According to r2SCAN+rVV10, a (10-13)-oriented surface of B4TiZr in P6/mmm has a work function of 4.2 eV.
At the the study of doping limits (r2SCAN, against HSE06's band edges) level, Ag2BeS4Si in I-4 shows a n-type doping limit below the conduction-band bottom of 1.68 eV, a p-type doping limit above the valence-band top of 0.20 eV and a higher doping limit of 1.68 eV.
According to DFT (r2SCAN), a (2-15)-oriented surface of Hg7PbS16Zn8 in P1 has a surface energy of 0.3 J/m2.
At the DFT (r2SCAN) level, CaCd2As2 in P-3m1 shows a shear modulus of 33 GPa and a Young's modulus of 82 GPa.
At the hybrid DFT (HSE06) level, pyrochlore Bi2O7Ti2 shows a theoretical band gap of 3.9 eV. Experimentally, Bi2O7Ti2 (Fd-3m) has a band gap of 3.0 eV.
At the QSGW with the vertex level, Ga4GeSb2Te in I-42m shows a band gap by QSGW with the vertex of 1.01 eV and a least direct gap by QSGW with the vertex of 1.01 eV.
According to r2SCAN+rVV10, CdGa2Se2S2 in C2 has a density of 4.70 g/cm³, an energy above competing phases of 3 meV/atom and a cohesive energy of 3.49 eV/atom.
According to HSE06 with spin-orbit coupling, Ba3In2O6 in I4/mmm has an excess of the least direct gap over the band gap by HSE06 with spin-orbit coupling of 0.71 eV and a narrowing of HSE06's band gap by spin-orbit coupling of 0.00 eV.